Calculated properties

ordered GaSe0.75S0.25 (space group P63mc), electron transport by HSE06 with spin–orbit coupling → thermopower at 300 K for a doping level of 1e+18 cm⁻³ -512 uV/K, thermopower at 300 K for a doping level of 1e+19 cm⁻³ -316 uV/K, thermopower at 300 K for a doping level of 1e+20 cm⁻³ -139 uV/K, thermopower at 300 K for a doping level of 1e+21 cm⁻³ -41 uV/K
barium nickel nitride Ba2NiN2 (space group I4/mmm) by r2SCAN meta-GGA → max. phonon frequency 803 1/cm, maximum ωLO(Γ) 803 1/cm, average phonon frequency ⟨ω⟩ 225 1/cm, equivalent Debye temperature for the first phonon frequency moment 432 K, largest gap in the phonon spectrum 379 1/cm, zero-point energy 41.9 meV/atom
barium calcium magnesium arsenide BaCaMgAs2 (space group Cmc21), electron transport by r2SCAN with spin–orbit coupling (remark: The undoped crystal's own electrons and holes change the coefficient by 10 μV/K or more up to 10¹⁸ per cm³ at 900 K, and the second set's often at heavier doping and lower temperature too. Those values hang on the gap, and on giving electrons and holes the same relaxation time. r2SCAN usually makes a gap too narrow. HSE06 gives these bands a gap of 1.19 eV) → maximum PF/τ at 300 K with a Seebeck coefficient of at least 100 μV/K in magnitude 3.7 ×10¹⁰ W/(m K² s), maximum PF/τ at 600 K with a Seebeck coefficient of at least 100 μV/K in magnitude 11 ×10¹⁰ W/(m K² s), maximum PF/τ at 900 K with a Seebeck coefficient of at least 100 μV/K in magnitude 28 ×10¹⁰ W/(m K² s)
zirconium vanadium oxide ZrVO4 (space group I41/a) by r2SCAN+U (remark: without LO-TO splitting) → top zone-centre optical mode 783 1/cm
SnSe2 (space group R-3m), at 600 K by r2SCAN+rVV10 → lattice heat conductivity 3.5 W/(m K), isotopically pure lattice thermal conductivity 3.5 W/(m K), lattice thermal conductivity at a crystallite size of 100 nm 2.7 W/(m K), lattice thermal diffusivity 2.3 mm²/s, CV per unit volume 1.53 MJ/(m³ K), heat-capacity-weighted anharmonic linewidth-to-frequency ratio in percent 3.4
C8H4N4O2Pb (space group C2221), electron transport by HSE06 with spin–orbit coupling (remark: The electrons are so heavy that they may hop rather than move in bands, which the calculation assumes) → thermopower at 300 K for a doping level of 1e+18 cm⁻³ -714 uV/K, thermopower at 300 K for a doping level of 1e+19 cm⁻³ -515 uV/K, thermopower at 300 K for a doping level of 1e+20 cm⁻³ -316 uV/K, thermopower at 300 K for a doping level of 1e+21 cm⁻³ -116 uV/K
barium bismuth oxide Ba3Bi2O6 (space group I4/mmm) by r2SCAN with spin–orbit coupling (remark: The undoped crystal's own electrons and holes change the coefficient by 10 μV/K or more up to 10¹⁸ per cm³ at 600 K and up to 10¹⁹ at 900 K, and the second set's often at heavier doping and lower temperature too. Those values hang on the gap, and on giving electrons and holes the same relaxation time. r2SCAN usually makes a gap too narrow. HSE06 gives these bands a gap of 1.01 eV) → thermoelectric power of the undoped crystal at 600 K with density-of-states scattering 567 uV/K, thermoelectric power of the undoped crystal at 900 K with density-of-states scattering 391 uV/K
Ca2AuAs (space group Fm-3m) by r2SCAN meta-GGA → highest infrared-active longitudinal optical mode frequency 191 1/cm